DFT results

At the r²SCAN+rVV10 level, LiY₃SiSe₇ (P6₃, no. 173) shows a formation energy per atom of -1.70 eV per atom.

According to r2SCAN meta-GGA, K₃LiBe₂F₈ (P-3m1, no. 164) has a formation energy per atom of -3.33 eV per atom.

At the r²SCAN+rVV10 level, Se₃Br₂ (C2, no. 5) shows a formation energy per atom of -0.02 eV per atom.

According to r2SCAN meta-GGA, TiPd₇ (Fm-3m, no. 225) has a formation energy per atom of -0.32 eV per atom.

At the r2SCAN meta-GGA level, CaBe2Ge2-type PrIr₂Si₂ shows a formation energy per atom of -1.10 eV per atom.

According to r2SCAN meta-GGA, K5La4Si4O16F (I-4) has a formation energy per atom of -3.19 eV per atom.

At the r2SCAN meta-GGA level, LaRuSi₃ (I4mm, no. 107) shows a formation energy per atom of -0.73 eV per atom.

According to r2SCAN meta-GGA, OsP (Pnma, no. 62) has a formation energy per atom of -0.23 eV per atom.

At the HSE06 hybrid DFT level, Ba2CaWO6 (Fm-3m) shows a formation energy per atom of -2.85 eV per atom.

At the r2SCAN meta-GGA level, TlGaCr₂O₈ (C2/m, no. 12) shows a formation energy per atom of -1.78 eV per atom.

According to r2SCAN meta-GGA, Sc₃ZnC (Pm-3m, no. 221) has a formation energy per atom of -0.52 eV per atom.

According to r²SCAN+rVV10, Cs₂AgInP₂ (Ibam, no. 72) has a formation energy per atom of -0.46 eV per atom.

According to optB86b-vdW, LiTaN2 (I41/amd) has a formation energy per atom of -1.24 eV per atom.

At the DFT (PBEsol) level, RbInH₄ (I4₁/a, no. 88) shows a formation energy per atom of -0.07 eV per atom.

At the r2SCAN meta-GGA level, CsRaOs₄P₄ (P4/mmm, no. 123) shows a formation energy per atom of -0.62 eV per atom.

At the r2SCAN meta-GGA level, Hf2S3 (C2/m) shows a formation energy per atom of -1.76 eV per atom.

According to r²SCAN+U, Sr2CoTaO6 (Fm-3m) has a formation energy per atom of -2.87 eV per atom.

According to r2SCAN meta-GGA, LiCaCo4Si4 (P4/mmm) has a formation energy per atom of -0.40 eV per atom.

At the r2SCAN meta-GGA level, HfZr2Au (P42/mmc) shows a formation energy per atom of -0.35 eV per atom.

At the r2SCAN meta-GGA level, BiSbO₂S (Cmcm, no. 63) shows a formation energy per atom of -1.02 eV per atom.

At the optB86b-vdW level, SrCaN (C2/m) shows a formation energy per atom of -0.80 eV per atom.

At the r2SCAN meta-GGA level, V₂SnC MAX phase shows a formation energy per atom of -0.39 eV per atom.

According to DFT (PBEsol), SrMgIn₈ (P4/m, no. 83) has a formation energy per atom of -0.15 eV per atom.

At the r2SCAN meta-GGA level, Sr₃BeO₄ (R-3c, no. 167) shows a formation energy per atom of -2.98 eV per atom.